Computed values

We ran RPBE on r2SCAN geometries on an added Pt atom in a-Ni50Ta50 (relaxed from the largest voids, mean over sites) (remark: not checked against measurements; a learned potential made the glass) and found that its solution energy with respect to elemental bulk Pt is -0.52 eV and its insertion energy at the transition state of the easiest hop, with respect to bulk Pt is 1.03 eV.

We ran r2SCAN+rVV10 on r2SCAN geometries on an extra Ba atom in porous OSG (SiCOH) with CH3:Si = 2:3 (charge +1, Fermi level at mid-gap, mean over cells' lowest sites) (remark: not checked against measurements; the glass is a bond-switching model) and found that its solution energy with respect to elemental bulk Ba is -0.94 eV and its formation energy with μ_Ba set to the energy of an isolated Ba atom is -3.14 eV.

We ran optB86b-vdW on r2SCAN geometries on K on Hf's site in Hf (P63/mmc) (remark: not checked against measurements) and found that its K defect formation energy (reference: elemental bulk K) is 3.53 eV.

We ran r2SCAN+rVV10 on r2SCAN geometries on an extra Zn atom in amorphous SrTiO3 (charge 0, mean over cells' lowest sites) (remark: not checked against measurements; a learned potential made the glass) and found that its solution energy with respect to elemental bulk Zn is 1.51 eV and its formation energy with μ_Zn set to the energy of an isolated Zn atom is -0.18 eV.